Computed values

the reaction Ru(Me-amd)2(CO)2* → Ru(Me-amd)(CO)2* + Me-amd* on Ru(10-15) precovered with 5.9 CO per nm² (1.69 nm² cell, Me-amd: N,N'-dimethylacetamidinate) was studied in harmonic transition-state theory on r²SCAN+rVV10//rev-vdW-DF2 (remark: the same calculation in rev-vdW-DF2 missed its lab check on clean surfaces' barriers; any barrier to entering the layer is left out; may be too fast, as any rise to the separated fragments isn't counted), where its decadic logarithm of the reactive sticking coefficient at 300 °C in the absence of blocking by the layer equals 0.0.

Within harmonic transition-state theory on optB88-vdW//rev-vdW-DF2, the reaction Ti(N(CH3)2)3(Cp)* → Ti(N(CH3)2)2(Cp)* + N(CH3)2* on Si-terminated C54-TiSi2(111) precovered with 8.8 Cl per nm² (supercell area of 1.82 nm²) (remark: the same calculation in rev-vdW-DF2 missed its lab check on clean surfaces' barriers; the surface itself rearranges; counts from the reactant's rearranged layer; the top may be too high, as its layer is in a higher form than the reactant's; may include a further rebuilding of the surface; any barrier to entering the layer is left out; may be too fast, as any rise to the separated fragments isn't counted) is found to have a decadic logarithm of the reactive sticking coefficient at 300 °C in the absence of blocking by the layer of -8.9.